First-principles data

With PW91, we obtain for Y2Sc2GaN5 (R3m) (remark: doubtful: it includes the strain energy of another functional's geometry) a formation energy of -1.64 eV per atom.
Calculations on ZrTiSiGe (Pm) with SevenNet-0 (machine-learned potential) yield a formation energy of -0.78 eV per atom.
With PBEsol, we obtain for Ta6NbC7 (Immm) a formation energy of -0.68 eV per atom.
With MACE-MPA-0 (machine-learned potential), we obtain for B1 silicon carbide a formation energy of 0.49 eV per atom. Experimentally, SiC (phase not stated) has a formation enthalpy of -15 kcal/mol (298 K).